With PET-MAD-S 1.6 (machine-learned potential), we obtain for AgSn (space group P63/mmc) an energy relative to the CsCl-type phase of -97.08 meV per atom.
With LDA, we obtain for VNi (space group Amm2) (remark: doubtful: it includes the strain energy of another functional's geometry) an energy relative to the CsCl-type phase of -198.0 meV per atom.
With MEAM (force field), we obtain for MnCo (space group R-3m) (remark: not the ground state) an energy relative to the CsCl-type phase of 3.88 meV per atom.
With mBEEF, we obtain for PdCu (space group Pnma) (remark: doubtful: it includes the strain energy of another functional's geometry) an energy relative to the CsCl-type phase of 22.08 meV per atom.
With RPA@r2SCAN, we obtain for B2 VRu (started as P4/mmm) an energy relative to the CsCl-type phase of -0.13 meV per atom.
Calculations on TaCu (space group R-3m) with RPA@r2SCAN (remark: doubtful: it includes the strain energy of another functional's geometry) yield an energy relative to the CsCl-type phase of 95.76 meV per atom.
Calculations on NiAl (space group R-3m) with optB88-vdW (remark: doubtful: it includes the strain energy of another functional's geometry) yield an energy relative to the CsCl-type phase of 257.5 meV per atom.
With MS2, we obtain for PdIn (space group P6/mmm) (remark: doubtful: it includes the strain energy of another functional's geometry) an energy relative to the CsCl-type phase of 55.69 meV per atom.